Computed values

TaCrAl (space group Amm2) | r²SCAN | N(E<sub>F</sub>) with SOC: 0.56 per eV per atom | cohesive energy E<sub>c</sub> including the spin-orbit interaction: 5.03 eV/atom
La<sub>6</sub>Au<sub>2</sub>CO (space group P2<sub>1</sub>/c) | r²SCAN | N(E<sub>F</sub>) with SOC: 0.61 per eV per atom